Calculated properties

compound & symmetry & system & method & remark & result \\
\hline
substitutional defect C_S in an unsupported GaS sheet one monolayer thick & - & - & dielectric-dependent range-separated hybrid r²SCAN & the defect holds the carrier little better than the perfect sheet does; such values missed their lab check & double donor level (2+/+) above E$_v$ 0.21 eV; double donor level (2+/+) below E$_c$ 4.08 eV; (+2/+1) transition level referenced to vacuum -7.13 eV; double acceptor level (−/2−) above E$_v$ 4.35 eV; double acceptor level (−/2−) below E$_c$ -0.06 eV; (-1/-2) transition level referenced to vacuum -2.99 eV \\
zinc-blende InAs & F-43m & Zn on In's site, charge -1 & PBEsol & its small supercell probably lowers the symmetry; the host's gap nearly or wholly closes in this functional & harmonic zinc–arsenic stretch constant for the 4 closest arsenic atoms 3.8 eV/Å² \\
AlN (wurtzite), B content 8.33% of cation sites & - & biaxially strained (+1%) (0001) film, single Al$_{44}$B$_4$N$_{48}$ SQS, coherent polarization reversal through the layered hexagonal phase & r²SCAN+rVV10 & - & transition-state volume per cation 18.61 Å3; (c/a)_TS 1.454; calculated band gap E$_g$ (at the transition state) 4.06 eV \\
Ni at the symmetric [1$\bar{1}$00] tilt grain boundary with (11$\bar{2}$2) boundary plane in hcp Ru & - & replacing ruthenium 1.2 Å from the grain-boundary plane, one solute atom for every 0.95 nm² & r²SCAN & this method missed its lab check & solute segregation energy, referenced to a substitutional site in bulk Ru (negative values favour segregation) -0.17 eV \\
pristine TiN (100) facet & - & surface Ti atom (bonded to H and 5 N; 0.1 Å below the adsorbate-free surface's top heavy atom; one of 2 alike) beside intact adsorbed SiH4, coverage = 0.86/nm2 & PBEsol ΔSCF on r²SCAN+rVV10 geometries & its lab check passed, but had no case like this & Ti 2p3/2 chemical shift referenced to the substrate's own Ti 2p3/2 line 0.05 eV \\
a-InGaZnO (In:Ga:Zn = 1:1:4) & - & Zn atom (bonded to 4 O; 3.95 Å from the defect) at an O vacancy (charge +2; the missing O was bonded to 1 In and 3 Zn; nearest metals In at 2.0 Å, Zn at 2.4 Å, Zn at 2.4 Å, Zn at 2.5 Å and Zn at 3.1 Å) & r²SCAN & such values missed their lab check; a learned potential made the glass & ⁶⁷Zn quadrupole coupling C_Q (eQV_zz/h) -24.3 MHz; asymmetry η$_Q$ of the quadrupole coupling tensor 0.60 \\
interstitial Cl in amorphous In-Ga-Zn oxide (In:Ga:Zn = 10:1:1) & - & Fermi level at the conduction band minimum, against ½Cl2 & HSE06 (relaxed in HSE06) & a learned potential made the glass; not checked against measurements & σ(E$_f$) over sites, q = -1 0.52 eV \\
splitting of cyclo[CH$_2$CH$_2$CH$_2$CH$_2$CH$_2$CH$_2$] into cyclo[CH$_2$CH$_2$CH$_2$CH$_2$CH$_2$CH] and atomic hydrogen on silicon-terminated tetragonal MoSi$_2$(112) (all species adsorbed) & - & - & harmonic transition-state theory on RPBE//rev-vdW-DF2 & the reactant is unbound in this method, so this means little & log10 k$_{fwd}$ (s⁻¹) at 200 °C -1.6; log10 k$_{fwd}$ (s⁻¹) at 300 °C 0.8; log10 k$_{fwd}$ (s⁻¹) at 400 °C 2.5 \\
α-cristobalite SiO$_2$(101) terminated by 4.9 non-geminal single silanol groups per nm² & - & reaction O-HfCl3* + H2Se → O-HfCl2(SeH)* + HCl (co-reactant's ligand exchange; following O-H* + HfCl4 → O-HfCl3* + HCl; the grafted Hf is bonded to one O and one OH of the surface), in-plane supercell area 1.63 nm² & ωB97M-V//r²SCAN+rVV10 & r2SCAN+rVV10 missed its lab check on barriers; a lower path may exist & activation barrier relative to the adsorbed state 1.09 eV; transition-state energy relative to the separated reactants 0.60 eV; reverse reaction barrier relative to the adsorbed product state 0.25 eV; overall activation energy, largest rise from any state to a later one, with desorption included 1.11 eV \\
baddeleyite-type HfO$_2$ & - & substitutional tungsten impurity at the hafnium site ($\mathrm{W_{Hf}}$), charge 0, spin 1, about C1 symmetry, nucleus: O with 2 Hf at 2.04 to 2.11 Å and 1 W at 2.06 Å, 2.06 Å from the atom with the most spin & r²SCAN on HSE06 geometries & - & ¹⁷O NQCC -2.74 MHz; spin density integrated over the atom's Voronoi cell 0.089 electrons \\
PtSe$_2$ on SnS$_2$ (antiparallel heterobilayer, AbC AcB → AbC BaC sliding) & - & stacking notation starts at the bottom, capitals mark anions, common in-plane lattice imposed on the layers & optB86b-vdW & not checked against measurements & unit-cell parameter 3.690 Å; change in the electrostatic potential discontinuity, top-side minus bottom-side vacuum -220.7 mV; switchable 2D polarization (half the absolute change in out-of-plane dipole moment per unit area) 0.977 pC/m \\
gas-phase reaction Pt(acac)2 → Pt(CH3C(O)CHCO)(acac) + CH3 & - & acac: acetylacetonate & r²SCAN-D4//PBE0-D3(BJ) & not checked against measurements & reaction enthalpy at 298 K 289.1 kJ mol⁻¹ \\
gaseous InH2(NEtMe) & - & name: (ethylmethylamido)dihydridoindium & ωB97M-V without VV10//ωB97X-D3(BJ) & not checked against measurements & orientationally averaged static electronic polarizability 13.1 Å3 \\
Si & - & divacancy ($\mathrm{V_{Si}}$–$\mathrm{V_{Si}}$), charge -1, spin 1/2, about Cs symmetry, nucleus: Si with 3 Si at 2.34 to 2.35 Å, with the most spin & r²SCAN on HSE06 geometries & the ground state is unsure; may not be the lowest state of this charge; may be spin-contaminated; not the lowest state that a search found; the isotropic part lacks core polarization & ²⁹Si isotropic hyperfine coupling constant -335 MHz; anisotropic part b of the silicon-29 hyperfine interaction (where A∥ = a + 2b) -39.5 MHz \\
gaseous SiCl2(OSiH3)⁻ & - & singlet, anion of: dichloro(siloxo)silicon & ωB97X-D3(BJ) & - & shortest Si–Cl bond length (central atom to ligand) 2.225 Å; maximum Si–Cl distance (central atom to ligand) 2.239 Å; Si(center)–O(ligand) distance 1.698 Å; Cl-Si-Cl angle (at the central atom) 96 degrees; smallest Cl-Si-O angle (at the central atom) 96 degrees; largest Cl-Si-O angle (at the central atom) 97 degrees \\
a-InGaZnO (In:Ga:Zn = 3:2:1) & - & O atom (neighbours Ga at 1.80 Å (which has 3 O), Ga at 1.88 Å (5 O), Zn at 2.05 Å (4 O); 1.83 Å from the defect) at an O vacancy (charge +1; the missing O was bonded to 1 In, 1 Ga and 1 Zn; nearest metals Zn at 2.1 Å, In at 2.4 Å, Ga at 2.4 Å, Ga at 2.6 Å and Zn at 3.2 Å) & r²SCAN & a learned potential made the glass; this form is never the stable one in HSE06 & spin-up minus spin-down s-electron count in the atomic PAW sphere 0.005 electrons; p-electron spin moment of the atom within its PAW sphere 0.063 electrons \\
(3 NH$_2$ + 1 NH$_3$) per 4 top Al atoms on AlN(0001) & - & HfI4 adsorbed, in-plane cell area 1.00 nm² & rev-vdW-DF2//r²SCAN+rVV10 & not checked against measurements; the polar slab has an unscreened field & non-dissociative adsorption energy (negative if bound) -1.33 eV \\
conversion of TiCl$_4$* and H* to TiCl$_3$* and HCl* on the Si-terminated (210) facet of TiSi (unit cell with b < c < a) & - & - & RPBE//rev-vdW-DF2 & this method puts whole depositions too far uphill & reaction energy with each species adsorbed separately 0.85 eV \\
H-transfer step from adsorbed MoH$_2$ to the Mo(321) surface, MoH$_2$* → MoH* + H* & - & - & harmonic transition-state theory on rev-vdW-DF2 & this method missed its lab check on barriers & log10 k$_{fwd}$ (s⁻¹) at 200 °C 11.4; log10 k$_{fwd}$ (s⁻¹) at 300 °C 11.7; log10 k$_{fwd}$ (s⁻¹) at 400 °C 11.9; log10 of the reverse rate constant in s⁻¹ at 300 °C, per site at unit coverages 10.5 \\
gaseous MoCpH2 & - & name: (cyclopentadienyl)dihydridomolybdenum & ωB97M-V//ωB97X-D3(BJ) & not checked against measurements & IP_vert 7.81 eV; adiabatic ionization potential with rearrangement of the cation 6.64 eV; vertical electron affinity 0.76 eV; EA_adiab 1.11 eV; vertical electron detachment energy of the anion 1.29 eV \\
a-InGaZnO (In:Ga:Zn = 4:2:3) & - & Ga atom (neighbours O at 1.84, 1.87, 1.93 and 2.15 Å; H at 1.73 Å; nearest metal Ga at 3.10 Å; 1.73 Å from the defect) at an O vacancy holding one H (charge +1; as H on metal; the missing O was bonded to 2 In and 1 Ga; nearest metals Ga at 1.7 Å, In at 2.2 Å, In at 2.3 Å, Zn at 2.7 Å and Zn at 3.5 Å) & HSE06 ΔSCF on r²SCAN geometries & not checked against measurements; a learned potential made the glass; without the cell's charged background, about 0.2 eV higher per unit of positive charge & Ga 2p core-level shift (CLS) from the mean Ga binding energy in the pristine film 0.22 eV \\
beta-Si$_3$N$_4$ & - & substitutional beryllium impurity at the silicon site ($\mathrm{Be_{Si}}$), Δμ$_i$ = 0 for all elements, relative to the elemental phases & rev-vdW-DF2 with HSE06 band edges & not checked against measurements & formation energy (E$_F$ = E$_g$/2) 0.45 eV; defect charge state q (E$_F$ at midgap) -2 e \\
amorphous InGaO_x (In/Ga = 2/1) & - & O atom (bonded to 3 In; 2.68 Å from the defect) at an O vacancy holding one H (charge +1; as H on metal; the missing O was bonded to 3 In and 1 Ga; nearest metals In at 2.1 Å, Ga at 2.1 Å, In at 2.4 Å, In at 2.6 Å and In at 3.3 Å) & HSE06 on r²SCAN geometries & such values missed their lab check; a learned potential made the glass & C_Q(¹⁷O) 4.88 MHz \\
gas-phase dissociative electron attachment e⁻ + IrCp(CO)(PH3) → Ir(CO)(PH3) + Cp⁻ & - & - & PBE0-D3(BJ)//ωB97X-D3(BJ) & not checked against measurements & thermochemical threshold at 0 K 2.16 eV \\